DFT results

V in Im-3m was studied in MACE-MPA-0 (machine-learned potential), where its G_H equals 20.28 GPa, its Young's modulus E in the Hill approximation equals 58.70 GPa, its elastic constant C11 equals 270.5 GPa, its elastic constant C12 equals 142.4 GPa, its elastic constant C44 equals 6.93 GPa and its Voigt-Reuss-Hill Poisson ratio ν_VRH equals 0.447. As measured, it has a shear modulus of 47.1 GPa, a Young's modulus of 127.6 GPa (isotropic mean value), a C11 of 228.7 GPa (bcc, 298 K), a C12 of 120.17 GPa (single crystal, 300 K, adiabatic), a C44 of 43 GPa (single crystal, 300 K) and a Poisson's ratio of 0.363 (bcc).
ordered Ga0.5In0.5CuO2 in No. 164 was studied in PBE, where its G_H equals 41.66 GPa, its Young's modulus E in the Hill approximation equals 112.9 GPa, its elastic constant C11 equals 170.3 GPa, its elastic constant C12 equals 78.58 GPa and its elastic constant C13 equals 95.58 GPa.